Calculated properties

Compound & Symmetry & System & Functional & Result & measured \\
\hline
ordered PbCd$_{1.5}$Zn$_{0.5}$Se$_{3}$ & P4/mmm & 2 GPa & optB88-vdW & density of states within about 0.4 eV of the Fermi energy 0.183 states/eV per atom & - \\
B1 zinc monoxide & - & - & HSE06@PBE & theoretical lowest direct band-gap energy E$_{dir}$ 3.771 eV & ZnO (P63mc): band gap = 3.2 eV (300 K) \\
GeSb2S4 & - & sheet, +2.4% uniaxial strain in its plane, at right angles to a shortest lattice vector, other dimensions held & rev-vdW-DF2 & E$_{strained}$ − E$_{unstrained}$ 2.847 meV per atom; σ$_{2D}$ (uniaxial, tensile positive) 2.069 N/m & - \\
ordered Hg$_{0.5}$Zn$_{0.5}$Se$_{0.5}$Te$_{0.5}$ & P3m1 & - & SevenNet-l3i5 (machine-learned potential) & incompressibility 38 GPa & - \\
Zn$_{3}$S$_{2}$Se & P3m1 & (11$\bar{2}$0) in-plane biaxial strain of +2.4%, no out-of-plane cell relaxation & PBE+D3(BJ) & theoretical lowest direct band-gap energy E$_{dir}$ 1.208 eV & - \\
ordered Hf$_{0.5}$Ti$_{0.5}$NbN$_{2}$ & P2/m & uniaxial strain ∥ [010]: +1% & DFT-PBEsol & unit cell dimension a 5.317 Å; b-axis lattice constant 3.117 Å; lattice parameter c 5.367 Å; density 9.278 g/cm3; nearest-neighbor distance averaged over all atoms 2.162 Å; shortest Nb–neighbor distance in the first coordination shell 2.187 Å & - \\
Mg$_{3}$SSe$_{2}$ & I$\bar{4}$m2 & - & revPBE+D3(BJ) & shear modulus (VRH average) 13.67 GPa; E$_{VRH}$ 37.70 GPa; C11 77.14 GPa; C12 32.87 GPa; C13 47.09 GPa & - \\
ordered W$_{0.25}$Mo$_{0.75}$S$_{1.75}$Te$_{0.25}$ & P3m1 & ε$_{biax}$ = +2% in the (0001) plane & HSE06@PBE & theoretical lowest direct band-gap energy E$_{dir}$ 1.472 eV & - \\